DFT results

We ran r²SCAN on amorphous indium gallium oxide (1:5 In:Ga) with one O replaced by Cl (mean across sites) (remark: a learned potential made the glass; not checked against measurements; the sites that gave a value needn't be typical) and found that its ΔE for filling V_O with ½Cl₂ (q = +2 → +1, EF = E_CBM, negative if favorable) is -2.19 eV. When Cl on O's site in amorphous In-Ga-Zn oxide (In:Ga:Zn = 1:1:2) (at an O site originally bonded to Zn at 1.98 Å, In at 2.11 Å, Zn at 2.13 Å, In at 2.21 Å) is calculated with HISS (remark: a learned potential made the glass; not checked against measurements; one site in one model; includes a lasting rearrangement of the glass), the ΔE for filling V_O with ½Cl₂ (q = +2 → +1, EF = E_CBM, negative if favorable) is -2.66 eV. When Cl on O's site in amorphous Ga-Zn oxide (Ga:Zn = 2:1) (mean over 3 sites with 3 Ga around the replaced O) is calculated with HSE (remark: a learned potential made the glass; not checked against measurements), the ΔE for filling V_O with ½Cl₂ (q = 0 → +1, EF = E_CBM, negative if favorable) is -1.16 eV.